Calculated properties

Crystal  Case  Functional  Remark  ⁶⁷Zn C_Q [MHz]
amorphous InGaZnO4 (cooled at 270 K/ps)  Zn atom (bonded to 3 O; to 4 O without the defect; 2.54 Å from the defect) at interstitial H (charge -1; as a hydroxyl; nearest metals Ga at 2.4 Å, In at 2.5 Å, Zn at 2.5 Å, In at 2.8 Å and In at 2.8 Å)  HSE06 on r2SCAN geometries  such values missed their lab check; a learned potential made the glass; metals trap two of the electrons, and in HSE06 such forms are almost never as stable as charge +1; includes a lasting rearrangement of the glass  12.2